Calculated properties

## monoclinic La$_6$Sb$_2$Te$_3$S [No. 12]
r2SCAN+rVV10 results
mean atoms-in-molecules (AIM) charge on La: 1.53 e
mean atoms-in-molecules (AIM) charge on Sb: -1.70 e
mean atoms-in-molecules (AIM) charge on Te: -1.38 e
mean atoms-in-molecules (AIM) charge on S: -1.64 e

## BaCeUS6 [P-31c]
r2SCAN+rVV10 results
mean atoms-in-molecules (AIM) charge on Ba: 1.58 e
mean atoms-in-molecules (AIM) charge on Ce: 1.97 e
mean atoms-in-molecules (AIM) charge on U: 2.20 e
mean atoms-in-molecules (AIM) charge on S: -0.96 e

## monoclinic WTe$_3$O$_{12}$ [No. 3]
r2SCAN results
mean atoms-in-molecules (AIM) charge on W: 3.15 e
mean atoms-in-molecules (AIM) charge on Te: 3.45 e
mean atoms-in-molecules (AIM) charge on O: -1.13 e

## Y6SbAs2Se3 [C2/m]
r2SCAN+rVV10 results
mean atoms-in-molecules (AIM) charge on Y: 1.75 e
mean atoms-in-molecules (AIM) charge on Sb: -1.81 e
mean atoms-in-molecules (AIM) charge on As: -1.99 e
mean atoms-in-molecules (AIM) charge on Se: -1.56 e

## orthorhombic Mg$_2$SrO$_3$ [No. 71]
r2SCAN results
mean atoms-in-molecules (AIM) charge on Sr: 1.57 e
mean atoms-in-molecules (AIM) charge on Mg: 1.73 e
mean atoms-in-molecules (AIM) charge on O: -1.68 e

## Sc2NbRu3 [Cmmm]
r2SCAN results
mean atoms-in-molecules (AIM) charge on Sc: 1.52 e
mean atoms-in-molecules (AIM) charge on Nb: 1.18 e
mean atoms-in-molecules (AIM) charge on Ru: -1.40 e

## Sr2MgPd2 [Fdd2]
r2SCAN results
mean atoms-in-molecules (AIM) charge on Sr: 1.27 e
mean atoms-in-molecules (AIM) charge on Mg: 1.05 e
mean atoms-in-molecules (AIM) charge on Pd: -1.79 e

## kappa-AlCo$_3$C [No. 221]
r2SCAN results
mean atoms-in-molecules (AIM) charge on Co: -0.16 e
mean atoms-in-molecules (AIM) charge on Al: 1.67 e
mean atoms-in-molecules (AIM) charge on C: -1.18 e